Ag3AlGa2O6 in C2/m by HSE06 hybrid DFT → calculated Eg^dir 2.472 eV
LuSnSbTe4 in R3m by optB88-vdW → calculated Eg^dir 0.539 eV